## gaseous GeF(OH), name: fluoro(hydroxo)germanium
binary-encounter-Bethe (BEB) theory on Hartree-Fock orbitals with an ωB97M-V threshold results
remark: not checked against measurements
total EI cross section (12 eV): 0.0926 Å²
total EI cross section (15 eV): 0.472 Å²
total EI cross section (20 eV): 1.46 Å²
total EI cross section (30 eV): 3.24 Å²
total EI cross section (50 eV): 4.87 Å²
total EI cross section (70 eV): 5.40 Å²